r2SCAN run on monoclinic PtNi3 in C2/m, (010)-oriented surface, 3.9 Å thick film (remark: doubtful: it includes the strain energy of another functional's geometry) finished: surface energy = 2.3 J/m²
optB86b-vdW run on Mg3IrAu2 in P4/mmm, (110) surface, 8.8 Å film (remark: doubtful: it includes the strain energy of another functional's geometry) finished: surface energy = 1.4 J/m²
PBEsol run on tetragonal YNiSiN in P4/nmm, (100)-oriented surface, 9.0 Å thick film finished: surface energy = 1.9 J/m²
PET-MAD-S 1.6 (machine-learned potential) run on tetragonal ScZr4N5 in I4/m, (110)-oriented surface, 15.2 Å thick film finished: surface energy = 2.4 J/m²
PBEsol run on CaPd4P2 in P42/mnm, (001) surface, 9.2 Å film finished: surface energy = 1.4 J/m²
PET-MAD-S 1.6+D3(BJ) (machine-learned potential) run on BeZnGe2As4 in I-4, (100) surface, 13.8 Å film finished: surface energy = 1.3 J/m²
PET-MAD-S 1.6 (machine-learned potential) run on Mg3Zr2 in R-3m, (10-11) surface, 11.0 Å film finished: surface energy = 1.2 J/m²
MACE-MPA-0 (machine-learned potential) run on rhombohedral FeCo4Ni2 in R3m, (11-20)-oriented surface, 4.9 Å thick film finished: surface energy = 2.4 J/m²